Calculated properties

- Mg2Zn4Se3Te3 (Cm), neutral Se vacancy (site 2 of 3), 36-atom cell: HSE06 average outward relaxation of the first-neighbor shell around the defect -0.035 Å, largest displacement of a host atom 0.840 Å